{"formula": "AgAlMg₆", "sg": "Fmmm, no. 69", "xc": "PBEsol", "N(E) within ~0.4 eV of EF [states/eV per atom]": 0.410}
{"formula": "GeTi₃", "sg": "I4/mmm, no. 139", "xc": "r2SCAN", "a-axis lattice constant [angstrom]": 3.874, "lattice parameter c [angstrom]": 8.561}